First-principles data

- Mg₂Ru₅B₄ [Pbam]: r2SCAN unscreened plasma energy of the conduction electrons 3.21 eV, lowest principal unscreened plasma frequency 2.44 eV, solar absorptance of an opaque sample 50 %, daylight transmittance of a 10 nm film 23 %, average imaginary part of the interband relative permittivity (800–2500 nm) 18